Task: estimate the r2SCAN+rVV10 result for Nd2Pd3Sb4 (space group Pnma).
Answer: ρ 8.60 g cm⁻³, energy relative to competing phases 70 meV atom⁻¹ and total density of states (TDOS) at EF 0.46 per eV per atom

Q: What does r2SCAN+rVV10 give for SnIr2O6 (space group C2/m) (nonmagnetic calculation)?
A: The ρ is 10.11 g cm⁻³ and the energy of cohesion is 5.12 eV/atom.

Task: estimate the r²SCAN result for CaZnHf2N4 (space group P63mc).
Answer: ΔHf -1.47 eV/atom

Task: estimate the PBEsol+DMFT at 600 K with a fixed double counting result for Nb3Mn2FeC (space group Fd-3m) (double counting: fixed, bands: pbesol, kelvin: 600).
Answer: proportion of states on the magnetic ions at the poorer edge of the DMFT band gap, defined as 0 if the gap is absent or set by a broad band 0.00 %

Q: What does r²SCAN give for CdGa2SnP4 (space group I-4)?
A: The B0 is 76 GPa.

Q: What does r2SCAN+rVV10 give for Nb2MoTe4 (space group P21/m)?
A: The average volume per atom is 25.5 Å³/atom.

Task: estimate the r²SCAN result for Cu2FeAlS4 (space group I-42m).
Answer: average volume per atom 18.3 Å³/atom

Q: What does r2SCAN+rVV10 give for Sn2O (space group C2)?
A: The average volume per atom is 23.4 Å³/atom.